Task: estimate the DD-RSH-CAM result for interstitial W in luzonite Ga3AlAs4 (P-43m) (an ordered alloy).
Answer: r_min(W–Ga), charge state q = +3 2.69 Å, r_min(W–Ga), charge state q = +2 2.60 Å, r_min(W–Al), charge state q = +1 2.61 Å and r_min(W–Ga), charge state q = 0 2.56 Å

Q: What does HSE give for interstitial W in ordered Ga0.75Al0.25P (No. 215) (ordered alloy)?
A: The r_min(W–Ga), charge state q = +3 is 2.63 Å, the r_min(W–Ga), charge state q = +2 is 2.56 Å, the r_min(W–Ga), charge state q = +1 is 2.56 Å and the r_min(W–Ga), charge state q = 0 is 2.53 Å.